Task: estimate the ωB97X-D3(BJ) result for gaseous ReS3 (name: rhenium trisulfide).
Answer: center-to-ligand Re-S separation 2.084 angstrom and S–Re–S angle 117 degrees